r²SCAN gives La2CuIn in Fm-3m a La atomic magnetic moment μ(La) of 0.06 μ_B.

r²SCAN gives YCuSbO in P4/nmm, tetragonal an Y 4d PDOS at E_F (states/eV/Y atom) of 0.063, a Cu 3d PDOS at E_F (states/eV/Cu atom) of 0.14, a Sb 5s PDOS at E_F (states/eV/Sb atom) of 0.026, a Sb 5p PDOS at E_F (states/eV/Sb atom) of 0.47 and an O 2p PDOS at E_F (states/eV/O atom) of 0.012.

r²SCAN gives Ba2NbO3N in Cmcm, orthorhombic an absolute value of eQV_zz/h at the niobium nucleus of 9.07 MHz, a maximum niobium nuclear quadrupole resonance (NQR) frequency of 1.46 MHz, an electric field gradient V_zz at N of -2.87 ×10²¹ V/m², a N quadrupolar asymmetry parameter η_Q of 0.28, an absolute value of eQV_zz/h at the nitrogen nucleus of 1.42 MHz and a maximum nitrogen nuclear quadrupole resonance (NQR) frequency of 1.16 MHz.

r²SCAN predicts that Sc2TiZn3 in P4/mmm, tetragonal has a shear modulus of elasticity of 53.0 GPa, a Young's modulus of 133 GPa, a ν of 0.26, a calculated density of 5.30 g/cm^3, a bulk modulus of elasticity of 91.0 GPa and a universal anisotropy factor A_U of 1.8.

r²SCAN+rVV10 gives C16H24CdN8O8 in P-1, triclinic a volume per atom of 9.1 Å³/atom.

r²SCAN+rVV10 gives CuTcBr6 in C2/m a hole mass 13° off [10−1] of 1.3 m_e and a hole mass 13° off [101] of 3.0 m_e.

r²SCAN gives Pd2PtAu9 in P4/mmm, tetragonal an absorptive part ε_2 of the interband dielectric function averaged from 800 to 2500 nm of 13.

r²SCAN gives Rh2Si in Pnma, orthorhombic a plasma energy ħω_p of 3.10 eV, an RMS Fermi velocity of 2.52 ×10⁵ m/s, a ρ_0 × λ of 14.2 ×10⁻¹⁶ Ω m², a ħω_p,min of 2.87 eV, a maximum plasma energy ħω_p of 3.45 eV and a best-axis ρλ of 11.7 ×10⁻¹⁶ Ω m².